compound  symmetry  functional  density ρ [g cm⁻³]  ⟨d_NN⟩ [Å]  lattice parameter along the a axis [Å]  mean distance d_avg of the 8 nearest atoms from the Ni site [Å]
Mn1 Ni2 Si1  Fm-3m  PBEsol  7.501  2.433  5.620  2.433